Calculated properties

intermetallic La2CoNi7Zn2 (P-6m2), +3% biaxial (0001) strain at constant perpendicular cell length
functional: GGA-PBEsol
total magnetic moment per atom: 0.16 μ_B/atom